With DFT (r2SCAN), we obtain for ZrScGe (space group P4/nmm) a states at the Fermi level per eV per atom of its element (Sc 3d) of 0.64, a states at the Fermi level per eV per atom of its element (Zr 4d) of 0.81, a states at the Fermi level per eV per atom of its element (Ge 4s) of 0.006 and a states at the Fermi level per eV per atom of its element (Ge 4p) of 0.15. Calculations on GaNiLaN (space group P4/nmm) with DFT (r2SCAN) yield a plasma frequency of 3.81 eV, a rms Fermi velocity of 5.16 ×10⁵ m/s, a resistivity times mean free path of 18.2 ×10⁻¹⁶ Ω m², a lowest plasma frequency of 3.22 eV, a highest plasma frequency of 4.08 eV and a resistivity times mean free path along best axis of 16.3 ×10⁻¹⁶ Ω m².